triclinic potassium trithiostannate [P-1] | r2SCAN+rVV10 | mean Bader basin volume (K) 22.0 Å³ | mean Bader basin volume (Sn) 18.8 Å³ | mean Bader basin volume (S) 37.5 Å³
tetragonal Cu6AlSi [P4/mmm] | r²SCAN | mean Bader basin volume (Cu) 12.4 Å³ | mean Bader basin volume (Al) 7.1 Å³ | mean Bader basin volume (Si) 13.3 Å³
trigonal Ba3YSb2O9 [P-3m1] | r²SCAN | mean Bader basin volume (Ba) 22.9 Å³ | mean Bader basin volume (Y) 11.8 Å³ | mean Bader basin volume (Sb) 10.2 Å³ | mean Bader basin volume (O) 14.0 Å³
monoclinic Sr2LaNpP4 [P2/m] | r2SCAN+rVV10 | mean Bader basin volume (Sr) 19.6 Å³ | mean Bader basin volume (La) 21.8 Å³ | mean Bader basin volume (Np) 20.7 Å³ | mean Bader basin volume (P) 33.3 Å³
tetragonal CrRuPt2 [P4/mmm] | r²SCAN | mean Bader basin volume (Cr) 9.4 Å³ | mean Bader basin volume (Ru) 14.3 Å³ | mean Bader basin volume (Pt) 16.7 Å³
tetragonal IrCu3 [P4/nmm] | r²SCAN | mean Bader basin volume (Ir) 14.9 Å³ | mean Bader basin volume (Cu) 11.4 Å³
cubic Sr4Sb3 [I-43d] | r2SCAN+rVV10 | mean Bader basin volume (Sr) 21.4 Å³ | mean Bader basin volume (Sb) 53.4 Å³
monoclinic Ca4AuBi [P2_1/m] | r²SCAN | mean Bader basin volume (Ca) 17.6 Å³ | mean Bader basin volume (Au) 53.9 Å³ | mean Bader basin volume (Bi) 61.0 Å³
BaHf2N3 [Immm] | r²SCAN | mean Bader basin volume (Ba) 23.1 Å³ | mean Bader basin volume (Hf) 12.1 Å³ | mean Bader basin volume (N) 15.0 Å³
orthorhombic LaCe2PbSn6 [Cmmm] | r²SCAN | mean Bader basin volume (La) 22.8 Å³ | mean Bader basin volume (Ce) 23.3 Å³ | mean Bader basin volume (Pb) 28.7 Å³ | mean Bader basin volume (Sn) 30.9 Å³
CeNiAl [P-62m] | r²SCAN | mean Bader basin volume (Ce) 20.2 Å³ | mean Bader basin volume (Ni) 20.8 Å³ | mean Bader basin volume (Al) 13.7 Å³
triclinic Mg2Nb2O7 [P-1] | r²SCAN | mean Bader basin volume (Mg) 4.9 Å³ | mean Bader basin volume (Nb) 9.9 Å³ | mean Bader basin volume (O) 15.7 Å³
tetragonal Rb3Ge2Cl7 [I4/mmm] | r2SCAN+rVV10 | mean Bader basin volume (Rb) 29.3 Å³ | mean Bader basin volume (Ge) 15.1 Å³ | mean Bader basin volume (Cl) 32.7 Å³
monoclinic SrAg(SeO3)2 [C2/c] | r²SCAN | mean Bader basin volume (Ag) 18.2 Å³ | mean Bader basin volume (Sr) 17.4 Å³ | mean Bader basin volume (Se) 15.6 Å³ | mean Bader basin volume (O) 16.2 Å³
orthorhombic Ac2MgH8 [Imm2] | r²SCAN | mean Bader basin volume (Ac) 22.8 Å³ | mean Bader basin volume (Mg) 6.3 Å³ | mean Bader basin volume (H) 10.0 Å³
orthorhombic K2Ag2GeSe4 [Fddd] | r2SCAN+rVV10 | mean Bader basin volume (K) 22.2 Å³ | mean Bader basin volume (Ag) 24.1 Å³ | mean Bader basin volume (Ge) 15.6 Å³ | mean Bader basin volume (Se) 34.1 Å³
rhombohedral Pa4NpO10 [R-3m] | r²SCAN | mean Bader basin volume (Pa) 16.1 Å³ | mean Bader basin volume (Np) 17.3 Å³ | mean Bader basin volume (O) 12.4 Å³
In2VF4 [Pbam] | r2SCAN+U | mean Bader basin volume (In) 28.1 Å³ | mean Bader basin volume (V) 10.5 Å³ | mean Bader basin volume (F) 14.9 Å³
orthorhombic Ta5Al2Sn [Fmmm] | r²SCAN | mean Bader basin volume (Ta) 18.4 Å³ | mean Bader basin volume (Al) 13.5 Å³ | mean Bader basin volume (Sn) 21.7 Å³
hexagonal TiPdSn [P6_3/mmc] | r²SCAN | mean Bader basin volume (Ti) 11.9 Å³ | mean Bader basin volume (Pd) 20.5 Å³ | mean Bader basin volume (Sn) 20.7 Å³
orthorhombic CaLaPd10 [Pmmm] | r²SCAN | mean Bader basin volume (Ca) 13.9 Å³ | mean Bader basin volume (La) 20.8 Å³ | mean Bader basin volume (Pd) 18.3 Å³
ZnSbO2Br [P21/m] | r2SCAN+rVV10 | mean Bader basin volume (Zn) 11.1 Å³ | mean Bader basin volume (Sb) 19.4 Å³ | mean Bader basin volume (O) 13.5 Å³ | mean Bader basin volume (Br) 35.7 Å³
monoclinic KBeAcF6 [P2_1/m] | r²SCAN | mean Bader basin volume (K) 20.1 Å³ | mean Bader basin volume (Be) 1.3 Å³ | mean Bader basin volume (Ac) 21.0 Å³ | mean Bader basin volume (F) 15.9 Å³
K2GeTeO6 [R3] | r²SCAN | mean Bader basin volume (K) 18.1 Å³ | mean Bader basin volume (Ge) 6.4 Å³ | mean Bader basin volume (Te) 8.9 Å³ | mean Bader basin volume (O) 14.9 Å³
monoclinic Ti6Ir5Zn [C2/m] | r²SCAN | mean Bader basin volume (Ti) 9.2 Å³ | mean Bader basin volume (Ir) 21.9 Å³ | mean Bader basin volume (Zn) 14.3 Å³
rhombohedral Y2Ru3Zn [R-3m] | r²SCAN | mean Bader basin volume (Y) 14.9 Å³ | mean Bader basin volume (Ru) 20.6 Å³ | mean Bader basin volume (Zn) 15.0 Å³
orthorhombic Ag2PbGeS4 [Ama2] | r²SCAN | mean Bader basin volume (Ag) 20.6 Å³ | mean Bader basin volume (Pb) 25.1 Å³ | mean Bader basin volume (Ge) 12.5 Å³ | mean Bader basin volume (S) 25.9 Å³
triclinic Au2UI8 [P-1] | r2SCAN+rVV10 | mean Bader basin volume (Au) 26.1 Å³ | mean Bader basin volume (U) 20.4 Å³ | mean Bader basin volume (I) 43.9 Å³
tetragonal AgMnInCl6 [P4_2nm] | r2SCAN+U | mean Bader basin volume (Ag) 19.0 Å³ | mean Bader basin volume (Mn) 11.7 Å³ | mean Bader basin volume (In) 13.9 Å³ | mean Bader basin volume (Cl) 29.2 Å³
rhombohedral Zr3NbFe8 [R3m] | r²SCAN | mean Bader basin volume (Zr) 14.2 Å³ | mean Bader basin volume (Nb) 16.3 Å³ | mean Bader basin volume (Fe) 14.5 Å³
orthorhombic Ni2O(PO4) [Pnma] | r2SCAN+U | mean Bader basin volume (Ni) 8.4 Å³ | mean Bader basin volume (P) 2.8 Å³ | mean Bader basin volume (O) 12.6 Å³
monoclinic Ag6TeSe2 [C2/c] | r²SCAN | mean Bader basin volume (Ag) 19.7 Å³ | mean Bader basin volume (Te) 31.8 Å³ | mean Bader basin volume (Se) 24.2 Å³